Computed values

| Crystal | Space group | Case | Theory | Substitution energy [eV] |
|---|---|---|---|---|
| Ba3MgAg2 | P4/mmm | Pt substituting for Ag, 1 in 8 | HSE06 | -1.0 |